Computed values

cubic Sc-Al compound ScAl in Pm-3m, gold dopant on an aluminum site, rich limits set by the pure elements or spontaneous vacancies, ignoring other compounds by r2SCAN meta-GGA (remark: not checked against measurements) => solution energy of Au under Sc-rich conditions, relative to bulk Au -1.43 eV, solution energy of Au under Al-rich conditions, relative to bulk Au -0.44 eV
cubic hafnium carbide (HfC) in Fm-3m, osmium dopant on a hafnium site by PBEsol on r2SCAN geometries (remark: not checked against measurements) => Os impurity formation energy, referenced to bulk Os and bulk Hf 4.25 eV
cubic Ni-Al compound NiAl in Pm-3m, beryllium dopant on an aluminum site, rich limits set by the pure elements or spontaneous vacancies, ignoring other compounds by r2SCAN meta-GGA (remark: not checked against measurements) => solution energy of Be under Ni-rich conditions, relative to bulk Be -0.51 eV, solution energy of Be under Al-rich conditions, relative to bulk Be 0.55 eV
hexagonal tungsten carbide (WC) in P-6m2, tantalum dopant on a tungsten site by r2SCAN meta-GGA (remark: not checked against measurements) => Ta impurity formation energy, referenced to bulk Ta and bulk W -0.20 eV
trigonal niobium nitride (Nb2N) in P-31m, tin dopant on a nitrogen site, the lowest of the inequivalent sites, rich limits set by the pure elements or spontaneous vacancies, ignoring other compounds by RPBE on r2SCAN geometries (remark: not checked against measurements) => solution energy of Sn under Nb-rich conditions, relative to bulk Sn 5.90 eV, solution energy of Sn under N-rich conditions, relative to bulk Sn 8.34 eV
hexagonal tantalum aluminum carbide (Ta2AlC) in P63/mmc, rhenium dopant on a tantalum site by r2SCAN meta-GGA (remark: not checked against measurements) => Re impurity formation energy, referenced to bulk Re and bulk Ta 1.61 eV
hexagonal Re in P63/mmc, substitutional vanadium impurity by RPBE on r2SCAN geometries (remark: not checked against measurements) => E_sol(V) vs. bulk V 0.31 eV
cubic Pt-Al compound PtAl2 in Fm-3m, scandium dopant on an aluminum site, rich limits set by the pure elements or spontaneous vacancies, ignoring other compounds by RPBE on r2SCAN geometries (remark: not checked against measurements) => solution energy of Sc under Pt-rich conditions, relative to bulk Sc -1.35 eV, solution energy of Sc under Al-rich conditions, relative to bulk Sc -0.03 eV